Computed values

Crystal, Space group, System, Theory, Remark, Result
antifluorite K2ReCl6, "Fm-3m, no. 225", -1.5% strain applied along the [001] axis, MACE-MPA-0 (machine-learned potential), not the ground state, "strain energy per atom 0.239 meV per atom; σ (uniaxial, tension positive) -0.170 GPa"
PbSb2O6, P-31m, -3% biaxial strain in the (0001) plane, MACE-MPA-0 (machine-learned potential), -, "strain energy per atom 22.07 meV per atom; average in-plane normal stress (+ tensile, − compressive) -7.868 GPa"
monoclinic BaBiO3, C2/m, +4.5% uniaxial strain along [001], MACE-MPA-0 (machine-learned potential), -, "strain energy per atom 14.38 meV per atom; σ (uniaxial, tension positive) 6.181 GPa"
willemite-II Si3N4, -, biaxially strained by +1% in the (001) plane, MACE-MPA-0+D3(BJ) (machine-learned potential), -, "strain energy per atom 2.227 meV per atom; average in-plane normal stress (+ tensile, − compressive) 3.754 GPa"
TaNbN2, P-3m1, +1.5% biaxial strain in the (11-20) plane, PET-OMat-S (machine-learned potential), -, "strain energy per atom 9.695 meV per atom; average in-plane normal stress (+ tensile, − compressive) 9.263 GPa"
Sr2Cu2O5, Pbam, -3% uniaxial strain along [001], r2SCAN, doubtful, strain energy per atom 5.614 meV per atom
Cd4SeTeS2, "Amm2, no. 38", biaxially strained by -0.8% in the (100) plane, PET-OMat-S+D3(BJ) (machine-learned potential), -, "strain energy per atom 0.847 meV per atom; average in-plane normal stress (+ tensile, − compressive) -0.591 GPa"
BaPdS2, "Cmcm, no. 63", biaxially strained by -1% in the (001) plane, r2SCAN, -, "strain energy per atom 1.930 meV per atom; average in-plane normal stress (+ tensile, − compressive) -1.115 GPa"
body-centered cubic V, -, biaxially strained by -2% in the (111) plane, MACE-MPA-0 (machine-learned potential), -, "strain energy per atom 2.180 meV per atom; average in-plane normal stress (+ tensile, − compressive) -1.720 GPa"
ZnPbTi4N2, "P-6m2, no. 187", biaxially strained by +0.8% in the (0001) plane, CHGNet 0.3.0 (machine-learned potential), -, "strain energy per atom 1.233 meV per atom; average in-plane normal stress (+ tensile, − compressive) 1.554 GPa"
YCu2Sn2, "P4/nmm, no. 129", "(001) plane strained biaxially by +2%, remaining dimensions unchanged", HSE06, -, "strain energy per atom 9.173 meV per atom; average in-plane normal stress (+ tensile, − compressive) 3.393 GPa"
GaSc2N3, "Cmcm, no. 63", biaxially strained by -3% in the (100) plane, PET-OMAD-S+D3(BJ) (machine-learned potential), -, "strain energy per atom 17.78 meV per atom; average in-plane normal stress (+ tensile, − compressive) -7.729 GPa"
La6UO12, "R-3, no. 148", biaxially strained by +1% in the (0001) plane, PET-MAD-S 1.6+D3(BJ) (machine-learned potential), -, "strain energy per atom 2.230 meV per atom; average in-plane normal stress (+ tensile, − compressive) 2.145 GPa"
Na2LiCa6N3Se3, C2/m, +3% biaxial strain in the (100) plane, r2SCAN, -, "strain energy per atom 14.09 meV per atom; average in-plane normal stress (+ tensile, − compressive) 3.699 GPa"
Pb8S5SeTe2, "P2/m, no. 10", +1.5% strain applied along the [001] axis, PET-MAD-S 1.6 (machine-learned potential), -, "strain energy per atom 0.837 meV per atom; σ (uniaxial, tension positive) 0.609 GPa"
Ba4NiAgO8, "Cmmm, no. 65", +2% axial strain along [100] at fixed cross-section, PET-OMat-S (machine-learned potential), -, "strain energy per atom 2.656 meV per atom; σ (uniaxial, tension positive) 2.580 GPa"
In3Al2Sb2As3, "Imm2, no. 44", biaxially strained by +2% in the (010) plane, N12, -, "strain energy per atom 7.289 meV per atom; average in-plane normal stress (+ tensile, − compressive) 2.068 GPa"
BaSr3O8, Pmm2, +1.12% shear strain between [001] and [100], PET-MAD-S 1.6 (machine-learned potential), doubtful: it relaxed to a cell whose proportions differ from the given one's by over 8%, strain energy per atom 0.295 meV per atom; shear stress σs 0.459 GPa
ZrTe5, Cmcm, +0.75% uniaxial strain along [001], PET-MAD-S 1.6+D3(BJ) (machine-learned potential), -, "strain energy per atom 0.323 meV per atom; σ (uniaxial, tension positive) 0.399 GPa"
ordered Hf0.75Ti0.25S2, -, "2D sheet, biaxial in-plane strain ε = -1.5%", r2SCAN, -, strain energy per atom 5.612 meV per atom; mean in-plane stress (σxx + σyy)/2 (negative in compression) -1.656 N/m
stannite Cu2ZnGeSe4, -, "(100) plane strained biaxially by +2%, remaining dimensions unchanged", OFR2, -, "strain energy per atom 6.699 meV per atom; average in-plane normal stress (+ tensile, − compressive) 2.762 GPa"
SrNiO3, "P63mc, no. 186", biaxially strained by -0.75% in the (11-20) plane, r2SCAN, -, "strain energy per atom 1.046 meV per atom; average in-plane normal stress (+ tensile, − compressive) -1.553 GPa"
NiAs-type BaO, "P63/mmc, no. 194", biaxially strained by -2% in the (10-10) plane, r2SCAN+D4, -, "strain energy per atom 7.546 meV per atom; average in-plane normal stress (+ tensile, − compressive) -2.815 GPa"
SrIr2In9, "P6/mmm, no. 191", "(11-20) plane strained biaxially by +2.4%, remaining dimensions unchanged", MACE-MPA-0 (machine-learned potential), -, "strain energy per atom 9.322 meV per atom; average in-plane normal stress (+ tensile, − compressive) 2.335 GPa"
W5Mo7, P2/m, -2% biaxial strain in the (001) plane, PBEsol, -, "strain energy per atom 20.43 meV per atom; average in-plane normal stress (+ tensile, − compressive) -10.50 GPa"
Sc4PSeS2, P2/m, +2% biaxial strain in the (100) plane, PET-OMat-S (machine-learned potential), -, "strain energy per atom 6.500 meV per atom; average in-plane normal stress (+ tensile, − compressive) 2.718 GPa"
ordered Sn0.5Si0.5O2, "P312, no. 149", biaxially strained by +1.5% in the (0001) plane, PBEsol, -, "strain energy per atom 3.661 meV per atom; average in-plane normal stress (+ tensile, − compressive) 2.167 GPa"
FeCo3Zn4, "P4/mmm, no. 123", "(001) plane strained biaxially by +3%, remaining dimensions unchanged", SevenNet-0 (machine-learned potential), -, "strain energy per atom 21.23 meV per atom; average in-plane normal stress (+ tensile, − compressive) 8.274 GPa"
WFeRu6, "P4/mmm, no. 123", applied [001]–[110] shear of +1.12%, PET-OMat-S (machine-learned potential), not the ground state, strain energy per atom 1.026 meV per atom; shear stress σs 2.134 GPa
HfZr3Mo2Si4, "Amm2, no. 38", biaxially strained by -1% in the (001) plane, PET-OMAD-S (machine-learned potential), -, "strain energy per atom 3.089 meV per atom; average in-plane normal stress (+ tensile, − compressive) -3.023 GPa"
CaY2ZrO6, "R3, no. 146", applied [0001]–[11-20] shear of +2.25%, SevenNet-0+D3(BJ) (machine-learned potential), -, strain energy per atom 1.283 meV per atom; shear stress σs 1.288 GPa
Si5Ge6C, P3m1, +0.75% uniaxial strain along [0001], PBEsol, -, "strain energy per atom 0.574 meV per atom; σ (uniaxial, tension positive) 1.285 GPa"